r²SCAN predicts that Mg$_{14}$NbSn (space group No. 38) has a Mg–Mg nearest-neighbor distance of 3.03 angstrom and a shortest Nb–Sn distance of 3.09 angstrom.